DFT results

Compound	Symmetry	Method	Remark	Result
Zn4P6N12S	I-43m	r²SCAN with HSE06 band edges	-	p-type doping limit above the VBM 1.02 eV; n-type pinning energy below the conduction band minimum 2.48 eV
Sc2GeSe4	Fd-3m	r²SCAN+rVV10 with HSE06 band edges	-	p-type doping limit above the VBM -0.34 eV; n-type pinning energy below the conduction band minimum 1.10 eV
Cd(CH4N2S)2(SCN)2·2H2O	P-1	r²SCAN+rVV10 with HSE06 band edges	only lower bounds	p-type doping limit above the VBM 1.30 eV
half-Heusler PdYSb	F-43m	r²SCAN with HSE06 band edges	-	p-type doping limit above the VBM -1.56 eV; n-type pinning energy below the conduction band minimum -0.76 eV
Mg3Se2S	Cc	r²SCAN+rVV10 with HSE06 band edges	-	p-type doping limit above the VBM 0.37 eV; n-type pinning energy below the conduction band minimum -0.67 eV
dicalcium hexaborate	P21/c	r²SCAN with HSE06 band edges	only lower bounds	p-type doping limit above the VBM 1.10 eV; n-type pinning energy below the conduction band minimum 2.13 eV
Cd3BeS4 (cadmium beryllium sulfide)	P-43m	r²SCAN with HSE06 band edges	-	p-type doping limit above the VBM 0.19 eV
Tb3ONSe2	C2/m	r²SCAN with HSE06 band edges	-	p-type doping limit above the VBM 1.50 eV; n-type pinning energy below the conduction band minimum 0.09 eV
CaAgP	P-62m	r²SCAN with HSE06 band edges	-	p-type doping limit above the VBM -1.04 eV; n-type pinning energy below the conduction band minimum -0.25 eV
ordered Sr0.8Ca0.2O	I4/m	r²SCAN with HSE06 band edges	only lower bounds	p-type doping limit above the VBM 0.32 eV; n-type pinning energy below the conduction band minimum 0.00 eV
arsenopyrite-type RuSbTe	P21/c	r²SCAN with HSE06 band edges	-	p-type doping limit above the VBM 0.29 eV; n-type pinning energy below the conduction band minimum 0.28 eV
wurtzite-stannite copper cadmium germanium selenide	-	r²SCAN with HSE06 band edges	-	p-type doping limit above the VBM 0.11 eV; n-type pinning energy below the conduction band minimum 0.25 eV
La6MoO12 (lanthanum molybdenum oxide)	R-3	r²SCAN with HSE06 band edges	only lower bounds	p-type doping limit above the VBM 1.35 eV; n-type pinning energy below the conduction band minimum 0.69 eV
RhGeTe3	R-3	r²SCAN+rVV10 with HSE06 band edges	-	p-type doping limit above the VBM 0.26 eV; n-type pinning energy below the conduction band minimum -0.01 eV
CuZn2AlSe4 (copper zinc aluminum selenide)	I-42m	r²SCAN with HSE06 band edges	-	p-type doping limit above the VBM 0.30 eV; n-type pinning energy below the conduction band minimum 0.89 eV
ZnRh2Se4	Fd-3m	r²SCAN with HSE06 band edges	-	p-type doping limit above the VBM 0.08 eV; n-type pinning energy below the conduction band minimum 0.09 eV